DFT results

Crystal	Symmetry	Case	Theory	Remark	Work function [eV]
MgY5Sc4	P4/mmm	(110) surface, 9.7 Å film	HISS	-	2.77
BaSrPdAl	R3m	(11-20) face, slab thickness = 6.6 Å	HSE	-	2.59
V5Mo3	P4/mmm	(110) face, slab thickness = 10.7 Å	HISS	-	4.83
VIr8Ni2	C2/m	(100) face, slab thickness = 19.5 Å	r²SCAN	-	4.82
SrRh2Ga2	P4/nmm	(100) face, slab thickness = 6.5 Å	HLE17	-	4.03
Cr5Mn	C2/m	(110) surface, 10.6 Å film	GGA-PBEsol	-	4.10
L21 Ni2CuSb	-	(110) face, slab thickness = 4.2 Å	MS-B86bl	-	4.42
Ti2CSb	P63/mmc	(10-10) face, slab thickness = 8.3 Å	r2SCAN+SOC	-	3.44
Pd4AgSn	-	slab model of the (100) surface, ~8 Å thick, indexed on the ordered crystal's axes	TM	-	4.48
In4Sn5	C2/m	(010) surface, 9.6 Å film	N12	-	3.68
Co3CuAl4	P2/m	(110) surface, 9.2 Å film	GGA-PBEsol	-	4.62
Hf2TaS4Se2	C2/m	two-dimensional crystal, 3-layer-thick film	r2SCAN+SOC	-	5.20
Nb5WMn4	P4/mmm	(110) face, slab thickness = 6.5 Å	HSE	-	4.50
WMoCr	P4/nmm	(100) surface, 6.1 Å film	mBEEF	-	3.86
Ti2BN	Cmcm	(001) face, slab thickness = 4.5 Å	r²SCAN	-	3.47
Ca2Pt2Cd	-	slab model of the (010) surface, ~9 Å thick	r²SCAN	doubtful	3.37
Sc3SiSe	-	slab model of the (100) surface, ≈15-Å-thick layer with the outermost Sc substituted by Fe, indices in the ordered crystal's lattice basis	HSE	doubtful	4.24
MgHfIr2	P4/mmm	(110) face, slab thickness = 4.5 Å	r²SCAN	-	4.27
Y3Au4Ga2	C2/m	(001) surface, 7.7 Å film	r²SCAN	-	4.02
PuNiC2	Amm2	(010) face, slab thickness = 4.5 Å	GGA-PBEsol	-	3.67
Zr3Fe2Cu	P4/mmm	(110) face, slab thickness = 6.6 Å	r²SCAN	-	4.00
Ba5Mg4Ga	-	(110) film, about 9 Å thick ({110} on the underlying cubic axes), with Al for the outermost Ga	HSE	-	2.56
VPt	P4/mmm	(101) face, slab thickness = 15.4 Å	LDA	-	5.13
LaIr4Ge6	-	slab model of the (001) surface, ≈9-Å-thick layer with the outermost Ge substituted by Si, indices in the ordered crystal's lattice basis	HSE12s+SOC	doubtful: this k-mesh is coarse for a metal	5.03
zirconium tritelluride	P21/m	two-dimensional crystal, 3-layer-thick film	HSE06+D3(BJ)	doubtful	4.90
NiCuIn4	P4/mmm	(101) face, slab thickness = 3.6 Å	GGA-PBEsol	doubtful	4.10
Ti5Nb	Amm2	(010) face, slab thickness = 9.8 Å	GGA-PBEsol	-	3.46
ytterbium trialuminide	-	slab model of the (311) surface, thickness ≈ 8 Å, In substituted for the outermost Al	MS-PBEl	-	3.47
BaCu4P2	R-3m	(10-11) face, slab thickness = 6.9 Å	LDA	doubtful: the cells may differ in a second way, such as a distortion that only some of them made, so their differences needn't come from the stated change	1.89
Fe6Ga	R-3m	(0001) surface, 17.1 Å film	r²SCAN	-	3.75
HfFeP	Pnma	(100) face, slab thickness = 6.2 Å	MS-PBEl	-	4.58
BaPtGa3	I4mm	(100) face, slab thickness = 6.7 Å	r2SCAN+D3(BJ)+SOC	-	3.49